crystal  space group  system  functional  remark  result
cubic W$_{4}$Ta$_{3}$Mo$_{9}$  Pm$\bar{3}$m  ε$_{biax}$ = +2.4% in the (110) plane  r2SCAN  -  mass density 13.45 g/cm^3; average nearest-neighbor distance 2.734 Å; shortest Mo–X distance (X in the first shell) 2.727 Å; longest Mo–neighbour distance in the first coordination sphere 2.841 Å; relative change in the (110) interplanar spacing -2.104 %
Li2MgZrSeS3  Pm  -  LDA  -  hole effective mass (harmonic mean over directions) 0.680 mₑ
quaternary Heusler MnRhCoSn  F-43m  -  PBEsol  -  stiffness matrix element C12 164.2 GPa; stiffness matrix element C44 107.2 GPa; maximum site-projected spin moment 3.445 μ_B; ν$_{H}$ 0.330; longitudinal sound velocity v$_{l}$ (polycrystalline) 5.403 km s⁻¹; transverse sound velocity v$_{t}$ of the polycrystalline aggregate 2.720 km s⁻¹
rhombohedral CGa$_{4}$F$_{6}$O  R3m  pressurized to 1 GPa  rVV10  -  cell volume per atom 16.9 Å3/atom
Ti5Co4Al  P4/mmm  -2% biaxial strain in the (110) plane  WC  doubtful  D(E) averaged from about 0.2 eV below to about 0.2 eV above E$_{F}$ 1.044 states/eV per atom; spin polarisation of the electronic states near the Fermi level 6.77 %
tetragonal AgAuZnSiTe$_{4}$  I$\bar{4}$  -  AM05  -  bulk modulus K 51 GPa
monoclinic W$_{4}$S$_{3}$Se$_{5}$  Pm  ε$_{biax}$ = -1.6% in the (001) plane  rev-vdW-DF2  -  hole effective mass (harmonic mean over directions) 0.919 mₑ; strain energy E$_{s}$ 8.231 meV per atom; average in-plane stress (σ$_{xx}$ + σ$_{yy}$)/2 (tensile > 0) -4.212 GPa
tetragonal K$_{2}$HfTaO$_{6}$  P4/mmm  -  PBEsol  -  formation enthalpy -2.70 eV atom⁻¹
monoclinic La$_{3}$B$_{2}$C$_{2}$As$_{2}$  C2/m  -  AM05  -  D(E) averaged from about 0.2 eV below to about 0.2 eV above E$_{F}$ 0.290 states/eV per atom
trigonal PbMnZnF$_{6}$  P312  cell parameters taken from BaMnZnF$_{6}$  PBEsol  -  maximum site-projected spin moment 4.441 μ_B
rhombohedral CaFeBi$_{2}$O$_{6}$  R3  -  PBEsol  -  maximum site-projected spin moment 1.614 μ_B
hexagonal PbCdSe$_{2}$  P6$_{3}$mc  -  r2SCAN  -  hole effective mass (harmonic mean over directions) 1.268 mₑ